Relaxed structures from a DFT study of these cases:
- an O vacancy with added H near the interface of amorphous La2O3 on amorphous SiO2
- an O vacancy near the interface of amorphous La2O3 on amorphous SiO2

They can include metastable forms and reference structures, such as a clean host or a free molecule. Learned potentials proposed many of the starting structures, and made any amorphous part.

A periodic cell (HLa36O123Si35, net moment 1 μB), relaxed in r2SCAN:
195
Lattice="11 0 0 0 11 0 0 0 26.0342" pbc="T T T"
O 4.56 5.755 0.008
Si 1.346 3.841 0.089
La 4.904 10.429 0.051
O 5.717 8.083 0.258
O 0.952 8.151 0.293
La 1.331 0.797 0.473
O 7.411 10.778 0.546
O 9.962 0.406 0.792
La 8.707 2.959 0.767
O 2.727 3.3 0.829
La 10.331 6.408 0.874
O 0.106 3.278 0.966
O 3.011 10.373 1.081
La 2.812 7.033 1.378
O 6.081 3.266 1.539
O 8.772 4.974 2.162
O 5.384 10.57 2.419
La 7.247 8.979 2.462
O 0.899 6.095 2.566
O 9.521 8.315 2.568
O 8.585 2.023 2.84
La 6.454 5.316 2.772
O 1.287 0.877 2.915
O 4.096 5.727 2.921
La 10.038 0.025 3.283
La 2.714 3.821 3.309
La 6.333 1.542 3.431
O 2.704 8.281 3.391
La 3.141 10.602 3.48
O 6.388 7.49 4.028
O 4.031 2.184 4.09
La 9.638 3.903 4.188
La 0.196 7.572 4.203
O 7.894 10.277 4.358
O 6.948 4.033 4.534
O 0.991 3.649 4.856
O 0.296 9.833 4.929
O 10.108 1.652 5.024
La 4.01 7.144 4.962
O 3.569 4.918 5.596
O 10.01 5.785 5.611
O 6.281 1.411 5.776
La 1.23 1.498 5.783
O 2.993 10.678 5.963
O 1.806 7.355 6.091
La 7.402 8.555 6.075
La 5.321 3.487 6.19
La 8.449 1.011 6.461
La 1.427 5.118 6.755
O 5.244 8.194 6.859
La 1.293 9.427 7.07
O 8.721 3.111 7.566
O 10.575 0.193 7.728
O 1.492 2.785 7.718
O 7.367 10.315 7.65
La 4.843 10.588 7.675
La 8.797 5.619 7.754
O 8.88 7.942 7.784
O 6.258 4.975 8.048
O 4.991 2.045 8.298
O 10.902 5.245 8.597
O 2.765 10.023 8.666
O 2.891 5.422 8.847
La 4.825 6.823 9.031
La 10.553 2.808 9.177
La 9.293 9.837 9.17
La 7.001 2.983 9.261
La 3.147 2.967 9.394
O 5.147 9.177 9.79
O 8.848 1.386 10.044
O 8.556 4.552 10.127
La 1.152 6.103 10.439
O 0.117 8.604 10.517
O 1.118 3.704 10.739
O 2.602 1.264 10.95
La 2.829 9.863 10.885
O 6.124 6.629 11.097
O 3.177 7.315 11.115
O 8.486 9.864 11.427
O 4.129 3.859 11.533
O 6.482 2.439 11.565
La 6.347 8.909 11.675
La 8.028 5.408 12.112
La 8.485 1.191 12.243
Si 5.358 3.229 12.41
O 4.833 10.605 12.442
La 1.964 2.642 12.599
O 10.61 6.298 12.639
La 10.268 8.802 12.661
La 4.231 6.154 12.776
O 10.966 1.522 13.024
O 1.538 9.765 13.076
O 5.995 4.507 13.159
O 1.905 5.128 13.196
O 8.787 3.421 13.274
O 4.591 2.152 13.409
O 8.155 7.664 13.364
Si 4.727 0.543 13.726
Si 0.527 5.684 13.83
O 5.645 7.776 13.89
O 9.473 10.747 14.043
O 3.324 0.264 14.501
Si 10.568 0.848 14.458
Si 2.033 10.266 14.515
O 6.084 0.401 14.643
Si 7.098 7.811 14.595
Si 9.418 3.554 14.743
O 10.722 4.55 14.689
O 0.886 6.913 14.904
O 0.856 0.169 15.217
O 9.924 2.11 15.321
O 3.437 6.378 15.381
O 2.481 8.955 15.38
O 7.338 9.204 15.41
O 8.267 4.172 15.734
O 7.374 6.64 15.692
Si 2.177 7.42 15.738
Si 6.7 10.585 15.918
O 5.574 4.792 15.991
Si 7.143 5.18 16.32
Si 4.191 5.421 16.513
O 7.796 0.48 16.714
O 3.143 4.25 16.908
O 5.456 10.285 16.918
O 2.078 7.372 17.359
O 1.254 2.564 17.728
O 4.468 6.397 17.774
O 7.255 5.193 17.947
Si 8.359 1.202 18.047
O 9.981 1.264 18.083
O 7.747 2.684 18.22
Si 2.537 3.439 18.169
Si 3.351 7.415 18.383
Si 5.241 9.869 18.457
O 3.978 8.877 18.556
O 3.671 2.433 18.72
Si 10.958 2.4 18.701
H 10.229 3.684 18.763
Si 7.968 4.128 18.964
O 6.608 9.172 19.026
O 4.928 0.193 19.339
O 1.993 4.458 19.328
O 7.917 0.394 19.37
O 2.891 6.865 19.806
Si 3.893 1.301 19.859
Si 7.668 9.942 19.992
O 0.417 2.074 20.231
O 9.105 9.214 20.202
O 2.521 0.545 20.261
O 7.28 4.026 20.452
Si 2.53 5.455 20.491
Si 1.179 0.931 21.096
O 4.475 2.104 21.148
O 3.865 4.741 21.058
O 0.339 8.102 21.177
O 0.168 10.691 21.168
Si 10.308 9.341 21.303
O 6.897 10.13 21.394
O 1.507 5.846 21.697
Si 4.366 3.505 21.951
Si 7.33 3.802 22.05
Si 1.36 7.397 22.225
O 2.889 7.998 22.215
O 1.659 1.461 22.545
O 7.931 2.347 22.479
O 5.793 3.867 22.597
O 9.582 9.347 22.737
O 8.116 4.984 22.802
Si 6.327 10.039 22.869
O 4.775 9.616 23.017
O 3.382 3.352 23.227
Si 3.895 8.308 23.424
O 6.366 0.485 23.597
O 0.849 7.709 23.725
O 7.194 8.97 23.717
Si 2.426 2.138 23.803
O 4.933 7.141 23.817
Si 7.541 1.596 23.879
Si 8.778 8.658 23.93
O 9.023 7.081 24.021
Si 8.323 5.633 24.273
O 8.807 0.797 24.521
O 1.299 2.874 24.732
O 0.973 10.297 24.713
O 3.388 1.298 24.794
O 3.06 8.639 24.789
Si 1.353 8.782 24.909
O 6.988 2.632 24.954
O 6.897 5.926 25.03
O 9.239 4.826 25.277
Si 5.545 6.801 25.312
O 9.204 9.271 25.36
La 4.869 3.477 25.695
O 1.373 5.413 25.906
Si 8.845 10.796 25.851

A periodic cell (HLa36O123Si35, charge -1), relaxed in r2SCAN:
195
Lattice="11 0 0 0 11 0 0 0 26.0342" pbc="T T T"
O 4.584 5.772 0.036
La 4.927 10.459 0.019
Si 1.317 3.846 0.108
O 5.694 8.121 0.28
O 0.963 8.162 0.253
La 1.339 0.788 0.452
O 7.426 10.748 0.539
La 8.721 2.974 0.747
O 9.967 0.41 0.777
O 2.714 3.295 0.809
La 10.323 6.436 0.841
O 0.098 3.318 1.036
O 3.035 10.381 1.06
La 2.805 7.074 1.368
O 5.99 3.298 1.542
O 8.764 4.997 2.133
O 5.397 10.614 2.405
O 0.882 6.146 2.542
La 7.24 9.012 2.47
O 9.521 8.345 2.556
La 6.431 5.352 2.706
O 8.569 2.038 2.825
O 1.279 0.844 2.909
O 4.078 5.769 2.922
La 10.033 0.03 3.267
La 2.74 3.848 3.278
La 6.309 1.614 3.406
O 2.699 8.306 3.388
La 3.172 10.613 3.457
O 6.369 7.514 4.019
O 3.951 2.147 4.102
La 9.649 3.925 4.15
La 0.181 7.584 4.2
O 7.908 10.268 4.384
O 6.893 4.076 4.48
O 1.004 3.689 4.804
O 0.25 9.84 4.946
O 10.132 1.678 5.004
La 4.005 7.162 4.963
O 3.583 4.934 5.592
O 9.989 5.781 5.602
La 1.289 1.517 5.688
O 6.33 1.484 5.736
O 2.992 10.661 5.968
O 1.789 7.359 6.085
La 7.419 8.523 6.075
La 5.351 3.529 6.21
La 8.463 0.989 6.426
La 1.44 5.115 6.745
O 5.26 8.181 6.869
La 1.28 9.441 7.072
O 8.734 3.079 7.583
O 7.371 10.302 7.625
O 1.541 2.758 7.654
La 4.853 10.54 7.705
O 10.58 0.217 7.782
La 8.813 5.595 7.789
O 8.888 7.923 7.798
O 6.275 4.961 8.046
O 5.028 2.017 8.298
O 10.92 5.189 8.588
O 2.797 9.907 8.665
O 2.905 5.391 8.839
La 10.595 2.7 9.112
La 4.835 6.814 9.069
La 9.284 9.818 9.187
La 7.03 2.956 9.286
La 3.171 2.934 9.369
O 5.188 9.147 9.817
O 8.87 1.365 10.063
O 8.523 4.57 10.151
La 1.169 6.037 10.444
O 0.117 8.587 10.514
O 1.13 3.639 10.702
O 2.611 1.211 10.901
La 2.83 9.806 10.896
O 6.129 6.609 11.133
O 3.194 7.264 11.114
O 8.483 9.829 11.433
O 4.147 3.803 11.504
O 6.487 2.36 11.573
La 6.359 8.875 11.746
La 8.039 5.387 12.166
La 8.511 1.166 12.267
Si 5.361 3.167 12.398
O 4.798 10.541 12.465
La 1.971 2.585 12.57
O 10.62 6.257 12.634
La 10.276 8.763 12.668
La 4.256 6.103 12.801
O 0.01 1.421 13.009
O 5.995 4.443 13.148
O 1.918 5.081 13.14
O 1.555 9.704 13.071
O 8.813 3.391 13.283
O 4.575 2.1 13.392
O 8.178 7.658 13.425
Si 4.713 0.497 13.741
Si 0.554 5.636 13.812
O 5.68 7.691 13.935
O 9.473 10.696 14.034
O 3.303 0.239 14.509
Si 10.587 0.778 14.456
Si 2.046 10.198 14.516
O 6.07 0.352 14.646
O 10.769 4.495 14.669
Si 7.123 7.762 14.676
Si 9.447 3.517 14.76
O 0.938 6.86 14.875
O 0.845 0.059 15.225
O 9.969 2.06 15.279
O 2.544 8.884 15.344
O 3.485 6.307 15.378
O 7.288 9.176 15.482
Si 2.229 7.352 15.722
O 8.326 4.136 15.76
O 7.444 6.594 15.755
O 5.661 4.767 16.048
Si 6.701 10.597 15.962
Si 7.234 5.138 16.456
Si 4.261 5.37 16.535
O 7.824 0.508 16.676
O 3.194 4.208 16.903
O 5.467 10.381 16.997
O 2.102 7.332 17.337
O 1.321 2.487 17.787
O 4.497 6.386 17.773
Si 8.253 1.33 18.031
O 9.848 1.638 18.008
O 7.392 5.152 18.048
Si 2.593 3.388 18.169
O 7.353 2.632 18.252
H 10.665 4.101 18.436
Si 3.376 7.403 18.363
O 3.974 8.877 18.512
Si 5.219 9.897 18.515
O 3.767 2.425 18.718
Si 10.905 2.689 18.651
O 6.576 9.186 19.083
Si 7.993 3.97 19.163
O 8.023 0.353 19.304
O 2.105 4.436 19.333
O 4.851 0.147 19.477
O 2.911 6.881 19.792
Si 3.848 1.332 19.904
Si 7.695 9.958 19.98
O 2.401 0.685 20.231
O 0.283 2.267 20.206
O 9.095 9.168 20.218
O 6.889 4.009 20.515
Si 2.559 5.471 20.485
Si 1.038 1.096 21.025
O 3.883 4.818 21.144
O 0.424 8.232 21.142
O 0.048 10.825 21.086
O 4.369 2.13 21.227
Si 10.319 9.408 21.271
O 6.964 10.231 21.401
O 1.482 5.888 21.642
Si 4.298 3.54 22.017
Si 7.179 3.812 22.071
Si 1.385 7.436 22.176
O 2.934 7.979 22.198
O 1.51 1.554 22.515
O 7.85 2.38 22.525
O 9.641 9.365 22.733
O 5.685 3.812 22.804
O 7.983 5.005 22.815
Si 6.359 10.049 22.85
O 4.813 9.598 22.977
O 3.232 3.432 23.241
Si 3.927 8.305 23.407
O 6.35 0.462 23.651
O 0.874 7.728 23.684
O 7.229 8.964 23.677
Si 2.31 2.179 23.775
O 4.958 7.144 23.84
Si 7.512 1.598 23.904
Si 8.814 8.657 23.895
O 9.051 7.077 23.986
Si 8.312 5.646 24.256
O 8.801 0.802 24.516
O 3.306 1.327 24.732
O 0.98 10.31 24.693
O 1.198 2.866 24.771
O 3.078 8.663 24.759
Si 1.37 8.794 24.868
O 6.962 2.578 25.038
O 6.943 5.995 25.106
O 9.241 4.821 25.241
Si 5.559 6.828 25.34
O 9.222 9.266 25.337
La 4.833 3.493 25.621
Si 8.854 10.788 25.833
O 1.366 5.417 25.912

A periodic cell (HLa36O123Si35, net moment 1 μB), relaxed in r2SCAN:
195
Lattice="11 0 0 0 11 0 0 0 26.0342" pbc="T T T"
Si 1.362 3.868 0.065
La 4.893 10.419 0.068
O 5.722 8.069 0.252
O 0.935 8.17 0.326
La 1.331 0.835 0.47
O 7.406 10.799 0.581
O 9.971 0.394 0.817
La 8.706 2.965 0.768
O 2.727 3.328 0.836
O 0.11 3.263 0.895
La 10.319 6.423 0.894
O 3.003 10.405 1.092
La 2.806 7.013 1.377
O 6.108 3.251 1.542
O 8.777 4.963 2.178
O 5.376 10.541 2.439
La 7.248 8.963 2.466
O 0.899 6.076 2.581
O 9.52 8.284 2.572
O 8.599 2.022 2.843
La 6.463 5.299 2.797
O 1.293 0.911 2.923
O 4.103 5.712 2.917
La 10.05 0.025 3.288
La 2.715 3.806 3.321
La 6.348 1.512 3.432
O 2.707 8.269 3.389
La 3.124 10.595 3.487
O 6.397 7.473 4.033
O 4.064 2.189 4.089
La 9.637 3.893 4.206
La 0.208 7.561 4.209
O 7.905 10.264 4.353
O 6.971 4.021 4.556
O 0.995 3.634 4.875
O 0.336 9.833 4.914
O 10.107 1.64 5.035
La 4.017 7.132 4.957
O 3.579 4.905 5.596
O 10.019 5.779 5.621
O 6.289 1.387 5.778
La 1.225 1.484 5.803
O 3.008 10.673 5.97
O 1.819 7.341 6.093
La 7.412 8.539 6.076
La 5.326 3.464 6.189
La 8.455 0.999 6.473
La 1.438 5.105 6.763
O 5.255 8.177 6.854
La 1.314 9.415 7.07
O 8.733 3.098 7.57
O 10.592 0.168 7.717
O 1.496 2.772 7.733
O 7.379 10.296 7.653
La 4.858 10.573 7.672
La 8.806 5.604 7.758
O 8.886 7.925 7.786
O 6.27 4.957 8.052
O 5.003 2.028 8.299
O 10.914 5.234 8.604
O 2.783 10.007 8.667
O 2.906 5.403 8.848
La 4.841 6.8 9.028
La 10.559 2.806 9.197
La 9.312 9.815 9.167
La 7.01 2.966 9.264
La 3.159 2.949 9.399
O 5.167 9.15 9.786
O 8.854 1.362 10.042
O 8.579 4.527 10.126
La 1.171 6.091 10.441
O 0.139 8.576 10.509
O 1.138 3.687 10.746
La 2.857 9.842 10.884
O 2.628 1.245 10.956
O 6.142 6.595 11.093
O 3.198 7.296 11.114
O 8.507 9.833 11.421
O 4.15 3.839 11.54
O 6.506 2.431 11.572
La 6.37 8.876 11.667
La 8.044 5.375 12.114
La 8.496 1.156 12.242
Si 5.377 3.211 12.42
O 4.864 10.584 12.423
La 1.981 2.617 12.604
O 10.64 6.269 12.635
La 10.295 8.771 12.655
La 4.248 6.131 12.775
O 10.985 1.476 12.995
O 1.572 9.726 13.077
O 6.008 4.484 13.182
O 1.935 5.098 13.202
O 8.82 3.389 13.252
O 4.613 2.123 13.41
O 8.183 7.628 13.354
Si 4.761 0.514 13.713
Si 0.553 5.652 13.829
O 5.674 7.746 13.882
O 9.507 10.7 14.036
Si 10.595 0.811 14.437
O 3.368 0.218 14.498
Si 2.066 10.235 14.513
O 6.135 0.37 14.61
Si 7.128 7.775 14.585
Si 9.444 3.515 14.726
O 10.745 4.515 14.679
O 0.914 6.879 14.901
O 0.894 0.157 15.2
O 9.943 2.067 15.291
O 3.482 6.379 15.388
O 2.491 8.931 15.396
O 7.365 9.165 15.404
O 8.28 4.121 15.707
O 7.407 6.602 15.682
Si 2.197 7.392 15.741
Si 6.723 10.549 15.896
O 5.601 4.765 16.06
Si 7.193 5.148 16.32
Si 4.206 5.414 16.535
O 7.815 0.417 16.724
O 3.104 4.284 16.903
O 5.453 10.264 16.867
O 2.08 7.327 17.36
O 1.022 2.815 17.737
O 4.476 6.385 17.804
O 7.397 5.161 17.945
Si 8.204 1.244 18.059
O 9.783 1.553 18.142
O 7.318 2.591 18.129
Si 2.414 3.513 18.151
Si 3.349 7.412 18.385
Si 5.208 9.882 18.41
O 3.953 8.886 18.502
O 3.471 2.39 18.623
Si 10.787 2.64 18.798
Si 6.956 3.946 18.95
H 10.095 3.915 18.989
O 6.569 9.201 19.013
O 4.848 0.219 19.251
O 7.854 0.424 19.402
O 1.99 4.535 19.351
Si 3.785 1.301 19.775
O 2.908 6.922 19.834
Si 7.614 9.961 20.003
O 2.438 0.538 20.239
O 0.38 2.17 20.247
O 9.06 9.255 20.226
O 7.73 3.977 20.394
Si 2.522 5.517 20.521
O 4.418 2.136 21.018
Si 1.127 1 21.089
O 3.837 4.792 21.105
O 0.323 8.196 21.198
O 0.075 10.792 21.195
Si 10.263 9.412 21.325
O 6.817 10.114 21.395
O 1.482 5.92 21.707
Si 4.414 3.507 21.873
Si 7.487 3.774 21.985
Si 1.331 7.467 22.242
O 2.857 8.074 22.238
O 5.905 3.85 22.345
O 1.685 1.517 22.52
O 8.029 2.319 22.481
O 8.186 4.964 22.801
O 9.542 9.391 22.76
Si 6.299 10.065 22.891
O 4.746 9.667 23.092
O 3.543 3.297 23.225
Si 3.865 8.345 23.454
O 6.38 0.523 23.588
O 0.818 7.745 23.747
O 7.165 8.998 23.741
Si 2.484 2.154 23.784
O 4.902 7.165 23.811
Si 7.566 1.617 23.88
Si 8.748 8.677 23.946
O 8.991 7.101 24.012
Si 8.319 5.639 24.266
O 8.807 0.818 24.568
O 1.376 2.948 24.684
O 0.958 10.318 24.734
O 3.385 1.286 24.808
O 3.036 8.643 24.829
O 6.997 2.688 24.913
Si 1.329 8.802 24.942
O 6.863 5.91 24.971
O 9.223 4.864 25.306
Si 5.53 6.799 25.293
O 9.178 9.275 25.383
La 4.875 3.472 25.718
O 1.37 5.444 25.914
Si 8.839 10.802 25.883
O 4.546 5.751 26.023

A periodic cell (HLa36O123Si35, charge -1), relaxed in r2SCAN:
195
Lattice="11 0 0 0 11 0 0 0 26.0342" pbc="T T T"
O 4.551 5.754 0.014
La 4.885 10.434 0.047
Si 1.359 3.862 0.074
O 5.709 8.079 0.274
O 0.925 8.157 0.32
La 1.329 0.831 0.467
O 7.404 10.796 0.582
O 9.966 0.395 0.826
La 8.706 2.962 0.763
O 2.729 3.331 0.844
O 0.109 3.273 0.923
La 10.315 6.417 0.883
O 3.005 10.403 1.095
La 2.797 7.022 1.376
O 6.079 3.256 1.538
O 8.768 4.967 2.176
O 5.376 10.556 2.44
La 7.236 8.976 2.461
O 0.89 6.084 2.581
O 9.512 8.297 2.581
O 8.588 2.026 2.846
La 6.444 5.307 2.764
O 1.285 0.9 2.937
O 4.088 5.722 2.927
La 10.041 0.022 3.291
La 2.708 3.812 3.317
La 6.334 1.534 3.423
O 2.696 8.275 3.394
La 3.132 10.601 3.483
O 6.382 7.48 4.025
O 4.038 2.182 4.095
La 9.623 3.899 4.202
La 0.195 7.562 4.212
O 7.899 10.264 4.365
O 6.944 4.036 4.535
O 0.986 3.642 4.87
O 0.307 9.828 4.934
O 10.103 1.645 5.033
La 4.008 7.137 4.959
O 3.573 4.91 5.601
O 10.002 5.782 5.621
O 6.294 1.409 5.77
La 1.224 1.487 5.789
O 3.001 10.665 5.969
O 1.809 7.343 6.101
La 7.41 8.533 6.071
La 5.327 3.478 6.194
La 8.449 0.996 6.468
La 1.436 5.103 6.768
O 5.251 8.18 6.851
La 1.306 9.419 7.08
O 8.729 3.096 7.569
O 7.372 10.294 7.645
O 10.59 0.178 7.726
O 1.494 2.767 7.726
La 4.854 10.565 7.677
La 8.803 5.603 7.772
O 8.881 7.924 7.787
O 6.271 4.956 8.046
O 5.005 2.024 8.299
O 10.914 5.227 8.608
O 2.779 10.025 8.671
O 2.906 5.39 8.848
La 4.839 6.794 9.043
La 10.556 2.793 9.194
La 9.31 9.814 9.169
La 7.011 2.961 9.272
La 3.153 2.931 9.404
O 5.162 9.147 9.782
O 8.848 1.363 10.045
O 8.567 4.532 10.125
La 1.181 6.076 10.453
O 0.14 8.574 10.492
O 1.134 3.668 10.742
La 2.865 9.839 10.893
O 2.63 1.237 10.966
O 6.146 6.594 11.085
O 3.207 7.285 11.109
O 8.507 9.829 11.409
O 4.146 3.83 11.53
O 6.495 2.409 11.567
La 6.375 8.871 11.672
La 8.048 5.375 12.128
La 8.495 1.15 12.256
Si 5.37 3.198 12.411
O 4.878 10.584 12.422
La 1.974 2.612 12.618
O 10.634 6.268 12.628
La 10.298 8.766 12.65
La 4.25 6.124 12.795
O 10.997 1.445 12.983
O 1.583 9.704 13.065
O 8.842 3.381 13.216
O 6.008 4.474 13.162
O 1.934 5.109 13.159
O 8.179 7.641 13.339
O 4.602 2.118 13.405
Si 4.768 0.509 13.719
Si 0.556 5.646 13.816
O 5.677 7.742 13.868
O 9.515 10.676 14.014
Si 10.599 0.789 14.432
O 3.37 0.2 14.487
Si 2.072 10.212 14.507
O 6.143 0.383 14.611
O 10.768 4.481 14.637
Si 7.129 7.785 14.583
Si 9.45 3.504 14.706
O 0.916 6.864 14.892
O 0.895 0.129 15.185
O 9.921 2.045 15.254
O 3.48 6.352 15.382
O 2.5 8.904 15.377
O 7.352 9.18 15.385
O 8.274 4.14 15.637
O 7.423 6.614 15.666
Si 2.202 7.367 15.743
Si 6.741 10.571 15.912
O 5.618 4.783 16.04
Si 7.211 5.156 16.312
Si 4.211 5.387 16.546
O 7.853 0.411 16.716
O 3.132 4.249 16.901
O 5.468 10.294 16.877
O 2.08 7.317 17.358
O 0.943 2.904 17.706
O 4.48 6.391 17.79
O 7.435 5.162 17.918
Si 8.292 1.239 18.062
O 7.359 2.566 18.108
Si 2.351 3.488 18.13
O 9.858 1.485 18.161
Si 3.357 7.417 18.378
Si 5.2 9.902 18.417
O 3.946 8.899 18.457
O 3.392 2.329 18.593
Si 10.597 2.909 18.822
Si 7.029 3.927 18.908
O 6.544 9.193 19.029
H 5.57 3.986 19.082
O 4.827 0.219 19.275
O 2.087 4.561 19.336
O 7.827 0.417 19.386
Si 3.73 1.291 19.772
O 2.941 6.955 19.843
Si 7.603 9.967 19.997
O 0.455 2.25 20.217
O 9.042 9.252 20.237
O 2.434 0.487 20.295
O 7.647 4.007 20.413
Si 2.543 5.538 20.514
Si 1.093 1.058 21.049
O 4.363 2.173 20.996
O 3.847 4.853 21.18
O 0.342 8.255 21.19
O 0.02 10.853 21.197
Si 10.259 9.455 21.312
O 6.81 10.117 21.402
O 1.481 5.957 21.685
Si 4.385 3.517 21.883
Si 7.453 3.78 21.986
Si 1.336 7.496 22.218
O 2.868 8.095 22.247
O 5.877 3.807 22.403
O 1.659 1.499 22.535
O 8.026 2.339 22.499
O 8.135 4.979 22.816
O 9.55 9.389 22.762
Si 6.308 10.065 22.897
O 4.756 9.671 23.139
O 3.513 3.295 23.241
Si 3.868 8.346 23.467
O 6.391 0.519 23.606
O 0.822 7.754 23.735
O 7.172 8.992 23.746
Si 2.456 2.139 23.775
O 4.901 7.165 23.834
Si 7.569 1.625 23.884
Si 8.758 8.677 23.943
O 8.998 7.099 24.039
Si 8.31 5.641 24.273
O 8.813 0.833 24.582
O 1.359 2.928 24.71
O 3.371 1.285 24.816
O 3.032 8.639 24.843
O 0.952 10.315 24.758
O 6.994 2.676 24.939
Si 1.324 8.796 24.937
O 6.872 5.926 25.015
O 9.218 4.853 25.305
Si 5.529 6.806 25.315
O 9.18 9.28 25.384
La 4.862 3.474 25.679
O 1.368 5.439 25.92
Si 8.839 10.804 25.884

A periodic cell (HLa36O123Si35, charge +1), relaxed in r2SCAN:
195
Lattice="11 0 0 0 11 0 0 0 26.0342" pbc="T T T"
Si 1.354 3.882 0.053
La 4.886 10.407 0.089
O 5.72 8.059 0.219
O 0.941 8.198 0.332
La 1.319 0.845 0.477
O 7.388 10.815 0.587
O 9.961 0.389 0.804
La 8.698 2.975 0.77
O 2.716 3.335 0.823
O 0.102 3.253 0.862
La 10.31 6.441 0.9
O 2.987 10.409 1.091
La 2.803 7.005 1.379
O 6.132 3.256 1.543
O 8.78 4.966 2.178
O 5.364 10.522 2.44
La 7.252 8.951 2.465
O 0.896 6.074 2.577
O 9.519 8.274 2.562
O 8.606 2.023 2.836
La 6.481 5.29 2.837
O 1.295 0.931 2.912
O 4.115 5.704 2.9
La 10.052 0.029 3.287
La 2.72 3.8 3.325
La 6.359 1.487 3.436
O 2.711 8.263 3.386
La 3.107 10.591 3.492
O 6.409 7.467 4.039
O 4.095 2.203 4.076
La 9.651 3.889 4.205
La 0.215 7.561 4.207
O 7.905 10.267 4.334
O 7 4.006 4.583
O 1.003 3.626 4.879
O 0.364 9.84 4.89
O 10.102 1.636 5.036
La 4.024 7.13 4.954
O 3.587 4.902 5.585
O 10.035 5.777 5.62
O 6.281 1.363 5.78
La 1.216 1.48 5.819
O 3.01 10.689 5.974
O 1.829 7.339 6.082
La 7.417 8.55 6.075
La 5.324 3.448 6.183
La 8.452 1.015 6.482
La 1.442 5.108 6.756
O 5.26 8.18 6.851
La 1.319 9.408 7.061
O 8.735 3.108 7.578
O 10.598 0.165 7.704
O 1.499 2.78 7.741
La 8.811 5.611 7.744
O 7.387 10.301 7.656
La 4.864 10.579 7.668
O 8.902 7.934 7.774
O 6.27 4.963 8.06
O 5.009 2.034 8.298
O 10.916 5.242 8.599
O 2.795 9.962 8.658
O 2.909 5.419 8.846
La 4.847 6.811 9.016
La 10.565 2.823 9.2
La 9.314 9.822 9.157
La 7.009 2.986 9.264
La 3.169 2.969 9.391
O 5.183 9.147 9.788
O 8.865 1.364 10.035
O 8.588 4.535 10.137
La 1.172 6.107 10.427
O 0.157 8.586 10.517
O 1.146 3.708 10.749
O 2.624 1.251 10.934
La 2.836 9.837 10.874
O 6.144 6.596 11.114
O 3.198 7.306 11.124
O 8.508 9.836 11.422
O 4.166 3.847 11.544
O 6.522 2.442 11.583
La 6.365 8.882 11.667
La 8.049 5.374 12.115
La 8.506 1.156 12.222
Si 5.388 3.216 12.429
O 4.822 10.569 12.42
La 1.992 2.622 12.583
O 10.656 6.27 12.649
La 10.295 8.773 12.648
La 4.257 6.136 12.764
O 0.004 1.463 13.001
O 1.559 9.733 13.095
O 6.014 4.481 13.211
O 1.95 5.087 13.241
O 8.845 3.383 13.262
O 4.616 2.121 13.407
O 8.196 7.634 13.365
Si 4.735 0.51 13.698
Si 0.565 5.655 13.842
O 5.686 7.745 13.916
O 9.497 10.708 14.053
Si 10.602 0.804 14.434
O 3.348 0.243 14.507
Si 2.06 10.242 14.523
O 6.108 0.338 14.595
Si 7.146 7.772 14.596
Si 9.465 3.51 14.731
O 10.746 4.534 14.713
O 0.929 6.885 14.917
O 0.883 0.147 15.238
O 9.986 2.069 15.312
O 3.501 6.392 15.408
O 2.509 8.946 15.412
O 7.385 9.159 15.439
O 8.287 4.075 15.729
O 7.446 6.589 15.687
Si 2.21 7.407 15.745
Si 6.685 10.527 15.879
O 5.625 4.773 16.12
Si 7.231 5.14 16.327
Si 4.239 5.459 16.555
O 7.724 0.473 16.724
O 5.42 10.217 16.853
O 3.125 4.333 16.964
O 2.088 7.346 17.369
O 0.994 2.88 17.674
O 4.497 6.431 17.826
O 7.482 5.138 17.949
Si 8.004 1.318 18.054
O 9.563 1.905 18.072
O 7.037 2.582 18.204
Si 2.428 3.564 18.18
Si 3.341 7.424 18.409
Si 5.205 9.873 18.406
O 3.37 2.351 18.632
O 3.946 8.895 18.585
Si 10.949 2.246 18.659
Si 6.945 4.014 18.986
O 6.591 9.242 19
O 4.87 0.245 19.211
H 5.538 4.25 19.309
O 7.958 0.439 19.388
O 1.896 4.499 19.393
Si 3.794 1.283 19.777
O 2.86 6.884 19.828
Si 7.631 9.984 20.004
O 0.364 2.01 20.149
O 2.46 0.481 20.246
O 9.064 9.255 20.226
O 7.815 3.941 20.363
Si 2.473 5.504 20.55
O 4.413 2.133 20.997
Si 1.175 0.898 21.139
O 3.79 4.761 21.089
O 0.281 8.142 21.213
O 0.101 10.732 21.216
Si 10.242 9.365 21.353
O 6.831 10.184 21.379
O 1.447 5.893 21.741
Si 4.425 3.505 21.862
Si 7.523 3.758 21.96
O 5.929 3.873 22.242
O 2.819 8.062 22.223
Si 1.302 7.445 22.274
O 1.688 1.561 22.495
O 8.023 2.293 22.458
O 8.215 4.941 22.785
O 9.515 9.399 22.773
Si 6.271 10.093 22.867
O 4.717 9.675 22.994
O 3.584 3.282 23.222
Si 3.848 8.362 23.421
O 6.338 0.543 23.578
O 7.128 9.021 23.715
Si 2.499 2.171 23.795
O 4.887 7.187 23.774
O 0.796 7.745 23.769
Si 7.546 1.617 23.873
O 8.94 7.106 23.975
Si 8.702 8.681 23.951
Si 8.297 5.634 24.252
O 8.777 0.801 24.555
O 1.384 2.982 24.652
O 0.94 10.334 24.706
O 3.371 1.273 24.8
O 3.03 8.677 24.797
O 6.992 2.714 24.88
O 6.821 5.883 24.915
Si 1.324 8.825 24.946
O 9.203 4.889 25.308
Si 5.505 6.797 25.256
O 9.133 9.266 25.389
La 4.881 3.485 25.755
O 1.353 5.458 25.908
Si 8.818 10.804 25.885
O 4.504 5.758 25.972
